First-principles data

We ran r²SCAN on SnGeO₄ (No. 109) and found that its net magnetization is 0.0 μB per atom.
When Mg₂CdZn₂S₅ (No. 36) is calculated with r²SCAN, the net magnetization is 0.0 μB per atom.
When Y₂(CN₂)₃ (yttrium carbodiimide) (No. 167) is calculated with HSE, the net magnetization is 0.0 μB per atom.
When Y₂Co₃Ge₅ (No. 72) is calculated with r²SCAN, the net magnetization is 0.1 μB per atom.
We ran r²SCAN on SrGaSbO₅ (No. 2) and found that its net magnetization is 0.0 μB per atom.
When Cu2ZnSiS4 (Pmn21) is calculated with HSEsol, the net magnetization is 0.0 μB per atom.
When FeIn₃Ti₂O₁₀ (No. 4) is calculated with r2SCAN+U, the net magnetization is 0.0 μB per atom.
When Ga₂SeS (No. 164) is calculated with r2SCAN+rVV10, the net magnetization is 0.0 μB per atom.
When W5Mo3 (P4/mmm) is calculated with r²SCAN, the net magnetization is 0.0 μB per atom.
We ran r²SCAN on Ti₃W (No. 225) and found that its net magnetization is 0.5 μB per atom.
When BaGa₄O₇ (No. 15) is calculated with r²SCAN, the net magnetization is 0.0 μB per atom.
We ran GGA-PBEsol on Zr4CN (Imma) (remark: the magnetic order is undecided) and found that its net magnetization is 0.0 μB per atom.
When cubic CdO2 (Pa-3) is calculated with HSEsol, the net magnetization is 0.0 μB per atom.
When Ca₂SeBr₂ (No. 164) is calculated with HSE06+D3, the net magnetization is 0.0 μB per atom.
When Sc₃MgRh₄ (No. 166) is calculated with r²SCAN, the net magnetization is 0.0 μB per atom.
When GdYCo₄B₄ (No. 123) is calculated with r²SCAN (remark: the magnetic order is undecided), the net magnetization is 0.0 μB per atom.